Relaxed structures from a DFT study of interstitial Ta at the 90° Shockley partial in Si (Fd-3m)

They can include metastable forms and reference structures, such as a clean host or a free molecule. Learned potentials proposed many of the starting structures, and made any amorphous part.

The defect in the dipole's cell (Si576Ta, charge +2, net moment 3 μB), relaxed in r2SCAN:
577
Lattice="18.8433 -18.9121 -0.0004 21.0148 18.9121 -0.0003 0 0 15.3992" pbc="T T T"
Si 23.086 -12.992 0.046
Si 18.683 -12.2 0.042
Si 25.258 -12.158 0.036
Si 18.646 -9.841 0
Si 26.243 9.067 0.002
Si 15.169 12.166 0.036
Si 21.75 12.213 0.042
Si 17.341 12.999 0.045
Si 21.01 -16.153 0.107
Si 16.561 -15.355 0.097
Si 16.471 -12.996 0.052
Si 11.962 -9.809 0.078
Si 7.464 -6.64 0.058
Si 9.691 -5.77 0.071
Si 9.695 -3.353 0.072
Si 31.777 -2.893 0.128
Si 5.064 -2.744 0.114
Si 35.368 2.745 0.115
Si 8.648 2.899 0.128
Si 30.727 3.345 0.064
Si 4.342 3.568 0.104
Si 30.694 5.752 0.085
Si 28.481 9.873 0.061
Si 23.964 13.002 0.053
Si 17.243 15.351 0.104
Si 23.869 15.361 0.097
Si 19.419 16.158 0.107
Si 37.949 -0.398 0.2
Si 2.481 0.403 0.2
Si 33.013 6.623 0.155
Si 4.739 -0.389 0.266
Si 35.69 0.39 0.267
Si 31.331 -0.617 0.538
Si 9.091 0.621 0.536
Si 29.061 -0.623 1.424
Si 11.361 0.63 1.423
Si 15.746 -0.393 1.688
Si 22.414 -0.387 1.749
Si 18.008 0.396 1.749
Si 24.676 0.402 1.687
Si 26.372 -5.926 1.84
Si 26.431 -3.589 1.8
Si 13.152 -3.466 1.825
Si 19.903 -3.539 1.824
Si 28.646 -2.905 1.783
Si 15.453 -2.738 1.818
Si 22.139 -2.735 1.812
Si 18.285 2.745 1.811
Si 24.968 2.747 1.817
Si 11.777 2.911 1.783
Si 27.27 3.476 1.826
Si 13.992 3.596 1.8
Si 20.521 3.55 1.823
Si 14.054 5.934 1.84
Si 15.304 -9.829 1.938
Si 21.95 -9.844 1.917
Si 28.521 -9.799 1.862
Si 17.537 -9.048 1.918
Si 24.146 -9.038 1.905
Si 30.738 -6.79 1.857
Si 17.566 -6.686 1.877
Si 24.166 -6.694 1.863
Si 19.799 -5.898 1.865
Si 13.089 -5.846 1.884
Si 20.626 5.909 1.863
Si 27.33 5.856 1.886
Si 16.259 6.703 1.862
Si 22.858 6.703 1.877
Si 9.688 6.798 1.858
Si 16.28 9.046 1.905
Si 22.892 9.065 1.917
Si 11.905 9.806 1.862
Si 18.476 9.853 1.916
Si 25.122 9.854 1.936
Si 17.699 -16.146 2.031
Si 19.895 -15.35 2.023
Si 19.792 -12.995 1.974
Si 15.351 -12.197 1.971
Si 21.988 -12.197 1.964
Si 10.796 -9.012 1.979
Si 10.83 -6.606 1.97
Si 32.917 -5.986 1.966
Si 6.31 -5.878 1.992
Si 32.858 -3.654 2.04
Si 6.243 -3.506 2.026
Si 34.987 -2.765 2.039
Si 8.463 -2.642 2.036
Si 31.954 2.645 2.038
Si 5.439 2.77 2.04
Si 34.18 3.487 2.027
Si 7.568 3.661 2.041
Si 7.509 5.992 1.967
Si 29.583 6.639 1.976
Si 29.602 9.038 1.972
Si 18.44 12.207 1.964
Si 25.1 12.224 1.972
Si 20.636 13.003 1.973
Si 20.534 15.358 2.023
Si 22.73 16.153 2.03
Si 13.145 -13.053 2.07
Si 1.411 -0.4 2.119
Si 39.017 0.406 2.118
Si 34.62 -0.419 2.216
Si 5.805 0.424 2.215
Si 8.086 -0.305 2.396
Si 32.339 0.309 2.397
Si 12.376 -0.3 3.417
Si 28.045 0.307 3.417
Si 25.751 -0.399 3.587
Si 14.67 0.407 3.588
Si 29.65 -3.751 3.733
Si 16.555 -3.535 3.748
Si 23.203 -3.53 3.74
Si 18.816 -2.749 3.744
Si 25.425 -2.742 3.716
Si 12.026 -2.641 3.742
Si 19.083 -0.398 3.68
Si 21.339 0.408 3.68
Si 28.393 2.648 3.742
Si 14.998 2.75 3.716
Si 21.607 2.759 3.744
Si 17.221 3.54 3.74
Si 23.868 3.547 3.747
Si 10.774 3.758 3.734
Si 18.644 -9.84 3.85
Si 25.227 -9.825 3.835
Si 27.424 -9.051 3.789
Si 20.858 -9.047 3.837
Si 14.203 -6.66 3.812
Si 20.888 -6.689 3.794
Si 27.426 -6.731 3.769
Si 29.645 -6.056 3.77
Si 16.458 -5.897 3.795
Si 23.102 -5.887 3.783
Si 17.323 5.896 3.782
Si 23.965 5.909 3.794
Si 10.78 6.063 3.771
Si 12.999 6.739 3.769
Si 19.537 6.7 3.794
Si 26.218 6.679 3.812
Si 13.002 9.058 3.789
Si 19.568 9.058 3.836
Si 15.198 9.833 3.835
Si 21.782 9.853 3.848
Si 16.558 -15.353 3.947
Si 16.468 -12.993 3.909
Si 23.086 -12.992 3.895
Si 18.681 -12.199 3.893
Si 25.258 -12.158 3.886
Si 11.935 -9.839 3.891
Si 14.172 -9.039 3.854
Si 7.472 -6.648 3.906
Si 9.701 -5.778 3.904
Si 9.697 -3.363 3.921
Si 30.721 3.372 3.921
Si 30.712 5.786 3.904
Si 32.931 6.676 3.924
Si 26.249 9.059 3.852
Si 28.485 9.865 3.892
Si 15.169 12.166 3.886
Si 21.751 12.212 3.892
Si 17.341 12.999 3.895
Si 23.964 13.002 3.903
Si 23.869 15.361 3.947
Si 21.009 -16.153 3.957
Si 31.777 -2.892 3.977
Si 5.064 -2.744 3.964
Si 37.948 -0.397 4.05
Si 2.481 0.403 4.05
Si 35.366 2.746 3.971
Si 8.648 2.898 3.978
Si 4.341 3.568 3.954
Si 17.243 15.351 3.954
Si 19.419 16.158 3.956
Si 4.739 -0.389 4.116
Si 35.689 0.391 4.117
Si 31.331 -0.615 4.387
Si 9.091 0.621 4.386
Si 29.061 -0.623 5.272
Si 11.361 0.63 5.272
Si 15.746 -0.393 5.537
Si 24.676 0.403 5.536
Si 26.432 -3.588 5.649
Si 28.647 -2.904 5.632
Si 22.414 -0.387 5.598
Si 18.008 0.396 5.598
Si 11.777 2.911 5.633
Si 13.992 3.596 5.649
Si 28.521 -9.799 5.712
Si 30.738 -6.79 5.707
Si 17.564 -6.688 5.724
Si 24.166 -6.694 5.712
Si 19.797 -5.898 5.714
Si 26.372 -5.926 5.689
Si 13.086 -5.847 5.729
Si 13.151 -3.467 5.673
Si 19.902 -3.54 5.673
Si 15.452 -2.738 5.666
Si 22.138 -2.736 5.661
Si 18.285 2.745 5.661
Si 24.969 2.747 5.665
Si 27.269 3.48 5.672
Si 20.521 3.55 5.672
Si 14.054 5.934 5.689
Si 20.628 5.909 5.713
Si 27.332 5.859 5.728
Si 16.259 6.703 5.712
Si 22.86 6.702 5.723
Si 9.687 6.797 5.708
Si 11.905 9.806 5.712
Si 13.1 -13.023 5.834
Si 19.793 -12.995 5.823
Si 15.322 -12.204 5.82
Si 21.99 -12.197 5.814
Si 15.3 -9.834 5.781
Si 21.95 -9.844 5.767
Si 17.531 -9.05 5.768
Si 10.807 -9.014 5.811
Si 24.146 -9.037 5.755
Si 10.829 -6.611 5.812
Si 32.917 -5.985 5.816
Si 6.313 -5.881 5.835
Si 7.509 5.992 5.817
Si 29.586 6.632 5.811
Si 16.281 9.046 5.754
Si 29.607 9.036 5.81
Si 22.894 9.064 5.767
Si 18.476 9.853 5.766
Si 25.123 9.852 5.78
Si 18.44 12.207 5.813
Si 25.102 12.222 5.82
Si 20.636 13.003 5.823
Si 17.698 -16.146 5.88
Si 19.894 -15.35 5.873
Si 32.857 -3.654 5.889
Si 6.244 -3.509 5.874
Si 34.986 -2.764 5.889
Si 8.464 -2.644 5.881
Si 31.957 2.65 5.881
Si 5.439 2.77 5.89
Si 34.175 3.516 5.874
Si 7.568 3.661 5.891
Si 20.534 15.358 5.873
Si 22.73 16.153 5.88
Si 1.411 -0.4 5.968
Si 39.017 0.407 5.968
Si 34.618 -0.418 6.064
Si 5.805 0.423 6.064
Si 8.086 -0.307 6.245
Si 32.338 0.314 6.245
Si 12.376 -0.3 7.266
Si 28.045 0.307 7.265
Si 25.751 -0.399 7.436
Si 14.67 0.407 7.437
Si 19.083 -0.398 7.529
Si 21.339 0.408 7.529
Si 27.424 -9.051 7.639
Si 20.888 -6.689 7.643
Si 27.426 -6.731 7.619
Si 29.645 -6.055 7.62
Si 16.457 -5.897 7.643
Si 23.102 -5.887 7.632
Si 29.65 -3.751 7.582
Si 16.554 -3.535 7.597
Si 23.203 -3.531 7.59
Si 18.816 -2.749 7.594
Si 25.425 -2.742 7.565
Si 12.026 -2.641 7.589
Si 28.393 2.648 7.586
Si 14.999 2.75 7.566
Si 21.606 2.759 7.593
Si 17.221 3.54 7.589
Si 23.867 3.547 7.595
Si 10.774 3.758 7.583
Si 17.323 5.896 7.632
Si 23.965 5.909 7.642
Si 10.78 6.062 7.621
Si 12.999 6.739 7.619
Si 19.536 6.7 7.642
Si 13.002 9.058 7.639
Si 16.47 -12.993 7.742
Si 23.086 -12.992 7.745
Si 18.682 -12.199 7.741
Si 25.258 -12.158 7.736
Si 11.935 -9.84 7.729
Si 18.643 -9.84 7.696
Si 25.228 -9.825 7.684
Si 14.172 -9.04 7.699
Si 20.858 -9.047 7.686
Si 14.203 -6.66 7.656
Si 9.7 -5.777 7.744
Si 30.711 5.786 7.744
Si 26.217 6.679 7.652
Si 32.931 6.676 7.733
Si 19.568 9.058 7.686
Si 26.248 9.059 7.698
Si 15.198 9.833 7.684
Si 21.782 9.853 7.696
Si 28.484 9.866 7.726
Si 15.169 12.166 7.735
Si 21.751 12.212 7.741
Si 17.341 12.999 7.744
Si 23.964 13.002 7.749
Si 21.009 -16.153 7.806
Si 16.558 -15.353 7.797
Si 7.472 -6.648 7.752
Si 9.696 -3.363 7.768
Si 31.777 -2.892 7.827
Si 5.064 -2.745 7.811
Si 35.365 2.747 7.805
Si 8.648 2.898 7.828
Si 30.72 3.372 7.766
Si 4.341 3.568 7.804
Si 17.242 15.351 7.803
Si 23.869 15.361 7.796
Si 19.418 16.158 7.806
Si 37.948 -0.397 7.899
Si 2.481 0.403 7.899
Si 4.739 -0.39 7.965
Si 35.689 0.392 7.964
Si 31.331 -0.614 8.233
Si 9.091 0.62 8.234
Si 29.061 -0.624 9.119
Si 11.361 0.63 9.121
Si 15.746 -0.393 9.386
Si 22.413 -0.387 9.447
Si 18.008 0.396 9.448
Si 24.676 0.401 9.385
Si 26.372 -5.927 9.539
Si 26.431 -3.589 9.498
Si 13.151 -3.466 9.521
Si 19.902 -3.539 9.522
Si 28.646 -2.905 9.482
Si 15.453 -2.738 9.515
Si 22.138 -2.736 9.511
Si 18.285 2.745 9.511
Si 24.968 2.746 9.513
Si 11.777 2.911 9.483
Si 20.521 3.55 9.521
Si 27.269 3.476 9.517
Si 13.992 3.596 9.499
Si 14.054 5.934 9.539
Si 13.148 -13.053 9.597
Si 15.303 -9.83 9.624
Si 21.95 -9.844 9.616
Si 28.521 -9.799 9.562
Si 10.795 -9.011 9.643
Si 17.536 -9.049 9.617
Si 24.146 -9.038 9.604
Si 30.738 -6.79 9.557
Si 17.565 -6.686 9.572
Si 24.166 -6.694 9.562
Si 19.798 -5.898 9.563
Si 13.088 -5.847 9.575
Si 20.625 5.909 9.562
Si 27.328 5.856 9.569
Si 29.581 6.64 9.647
Si 16.259 6.703 9.562
Si 22.856 6.703 9.568
Si 9.688 6.797 9.557
Si 16.28 9.046 9.604
Si 29.601 9.038 9.648
Si 22.892 9.065 9.616
Si 11.905 9.806 9.562
Si 18.476 9.853 9.615
Si 25.121 9.854 9.624
Si 17.699 -16.146 9.729
Si 19.895 -15.35 9.723
Si 19.792 -12.995 9.672
Si 15.353 -12.198 9.669
Si 21.989 -12.197 9.663
Si 10.83 -6.606 9.653
Si 32.917 -5.986 9.665
Si 6.31 -5.878 9.678
Si 32.858 -3.654 9.739
Si 6.243 -3.507 9.723
Si 34.987 -2.764 9.738
Si 8.463 -2.643 9.727
Si 31.952 2.645 9.723
Si 5.439 2.769 9.739
Si 34.179 3.488 9.724
Si 7.568 3.661 9.74
Si 7.509 5.992 9.667
Si 18.44 12.207 9.663
Si 25.1 12.224 9.668
Si 20.636 13.003 9.672
Si 20.534 15.358 9.722
Si 22.73 16.153 9.729
Si 1.411 -0.4 9.818
Si 39.017 0.406 9.817
Si 34.62 -0.417 9.913
Si 5.805 0.423 9.914
Si 8.086 -0.306 10.095
Si 32.339 0.31 10.094
Si 12.376 -0.298 11.116
Si 28.045 0.3 11.114
Si 25.749 -0.401 11.285
Si 14.671 0.408 11.286
Si 29.65 -3.751 11.432
Si 16.555 -3.533 11.446
Si 23.202 -3.531 11.439
Si 18.817 -2.749 11.443
Si 25.425 -2.744 11.415
Si 12.027 -2.64 11.438
Si 19.083 -0.398 11.379
Si 21.339 0.408 11.378
Si 28.388 2.641 11.432
Si 14.998 2.751 11.415
Si 21.605 2.758 11.443
Si 17.221 3.54 11.439
Si 23.867 3.545 11.443
Si 10.774 3.758 11.433
Si 11.956 -9.808 11.543
Si 18.646 -9.841 11.546
Si 25.227 -9.825 11.534
Si 27.424 -9.051 11.489
Si 20.86 -9.047 11.536
Si 14.207 -6.654 11.502
Si 20.888 -6.689 11.493
Si 27.426 -6.731 11.468
Si 29.645 -6.056 11.47
Si 16.463 -5.896 11.493
Si 23.102 -5.887 11.482
Si 17.323 5.896 11.482
Si 23.953 5.908 11.49
Si 10.78 6.063 11.471
Si 33.009 6.615 11.497
Si 12.999 6.739 11.469
Si 19.537 6.7 11.492
Si 26.204 6.689 11.481
Si 13.002 9.059 11.489
Si 19.568 9.058 11.535
Si 26.242 9.067 11.548
Si 15.198 9.833 11.534
Si 21.782 9.853 11.546
Si 16.561 -15.355 11.648
Si 16.471 -12.996 11.601
Si 23.086 -12.992 11.595
Si 18.683 -12.2 11.592
Si 25.258 -12.158 11.585
Si 14.197 -9.036 11.557
Si 7.464 -6.64 11.601
Si 9.691 -5.772 11.577
Si 9.696 -3.354 11.618
Si 30.724 3.342 11.624
Si 30.696 5.747 11.558
Si 28.481 9.873 11.557
Si 15.168 12.166 11.585
Si 21.75 12.213 11.591
Si 17.341 12.999 11.594
Si 23.964 13.002 11.599
Si 23.869 15.361 11.646
Si 21.009 -16.153 11.656
Si 31.777 -2.893 11.676
Si 5.064 -2.745 11.661
Si 37.948 -0.397 11.749
Si 2.481 0.403 11.749
Si 35.367 2.747 11.663
Si 8.648 2.899 11.678
Si 4.342 3.568 11.654
Si 17.243 15.351 11.653
Si 19.419 16.158 11.656
Si 4.739 -0.389 11.815
Si 35.689 0.391 11.816
Si 31.331 -0.616 12.083
Si 9.091 0.621 12.084
Si 29.062 -0.624 12.971
Si 11.361 0.63 12.972
Si 15.746 -0.39 13.236
Si 24.675 0.396 13.236
Si 26.432 -3.589 13.349
Si 28.647 -2.906 13.332
Si 22.411 -0.388 13.298
Si 18.009 0.397 13.298
Si 11.777 2.912 13.332
Si 13.992 3.596 13.349
Si 28.521 -9.798 13.411
Si 30.738 -6.79 13.407
Si 17.566 -6.686 13.424
Si 24.166 -6.694 13.412
Si 19.799 -5.898 13.414
Si 26.372 -5.926 13.389
Si 13.112 -5.84 13.429
Si 13.152 -3.456 13.373
Si 19.902 -3.539 13.372
Si 15.456 -2.736 13.366
Si 22.138 -2.737 13.361
Si 18.285 2.745 13.361
Si 24.958 2.742 13.365
Si 27.267 3.449 13.372
Si 20.521 3.551 13.372
Si 27.237 5.831 13.423
Si 14.054 5.934 13.389
Si 20.626 5.909 13.413
Si 16.259 6.703 13.412
Si 22.858 6.704 13.423
Si 9.687 6.798 13.407
Si 11.905 9.806 13.412
Si 13.145 -13.055 13.535
Si 19.794 -12.995 13.523
Si 15.345 -12.196 13.52
Si 21.99 -12.197 13.513
Si 15.314 -9.831 13.48
Si 21.951 -9.844 13.466
Si 17.544 -9.048 13.467
Si 24.146 -9.037 13.455
Si 10.812 -8.923 13.509
Si 10.829 -6.528 13.512
Si 32.917 -5.985 13.515
Si 6.31 -5.879 13.535
Si 7.509 5.992 13.516
Si 29.479 6.583 13.509
Ta 31.829 7.449 13.519
Si 16.28 9.046 13.454
Si 22.892 9.066 13.466
Si 29.552 9.077 13.51
Si 18.475 9.854 13.466
Si 25.122 9.855 13.48
Si 18.44 12.207 13.513
Si 25.099 12.225 13.52
Si 20.636 13.003 13.522
Si 17.701 -16.148 13.58
Si 19.896 -15.35 13.573
Si 32.857 -3.654 13.589
Si 6.242 -3.506 13.574
Si 34.988 -2.766 13.588
Si 8.463 -2.642 13.581
Si 31.958 2.634 13.579
Si 5.439 2.77 13.589
Si 34.174 3.491 13.577
Si 7.568 3.661 13.59
Si 20.534 15.358 13.573
Si 22.73 16.152 13.579
Si 1.412 -0.4 13.668
Si 39.018 0.405 13.667
Si 34.623 -0.42 13.764
Si 5.805 0.423 13.764
Si 8.086 -0.305 13.945
Si 32.34 0.301 13.946
Si 12.376 -0.298 14.966
Si 28.045 0.302 14.965
Si 25.75 -0.401 15.137
Si 14.671 0.408 15.137
Si 19.083 -0.398 15.229
Si 21.339 0.408 15.229
Si 27.424 -9.051 15.339
Si 20.888 -6.689 15.344
Si 27.426 -6.731 15.319
Si 29.645 -6.056 15.32
Si 16.464 -5.894 15.345
Si 23.102 -5.887 15.332
Si 29.65 -3.751 15.283
Si 16.556 -3.532 15.298
Si 23.202 -3.531 15.29
Si 18.818 -2.748 15.294
Si 25.425 -2.744 15.266
Si 12.027 -2.64 15.293
Si 28.389 2.643 15.295
Si 14.998 2.751 15.265
Si 21.605 2.759 15.293
Si 17.221 3.54 15.289
Si 23.867 3.545 15.299
Si 10.774 3.758 15.283
Si 17.323 5.896 15.332
Si 23.956 5.908 15.344
Si 10.78 6.063 15.32
Si 12.999 6.739 15.319
Si 19.537 6.7 15.343
Si 13.002 9.059 15.339
Si 25.228 -9.825 15.384
Si 14.2 -9.033 15.395
Si 20.86 -9.047 15.386
Si 14.208 -6.652 15.365
Si 26.208 6.689 15.381
Si 19.568 9.058 15.385
Si 15.198 9.833 15.384
Si 21.782 9.853 15.397
